At the a search for surface states (r²SCAN) level, TmAgSe2 (P212121) (remark: may differ on a face or cut of like energy; 4f levels left out) shows a computed extension of empty surface states into the gap from the conduction band edge of 0.00 eV, a computed extension of filled surface states into the gap from the valence band edge of 0.00 eV and a computed total extent of surface states into the band gap of 0.00 eV.

According to a search for surface states (r²SCAN), SnTe3O8 (Ia-3) has a computed extension of empty surface states into the gap from the conduction band edge of 0.15 eV, a computed extension of filled surface states into the gap from the valence band edge of 0.42 eV and a computed total extent of surface states into the band gap of 0.57 eV.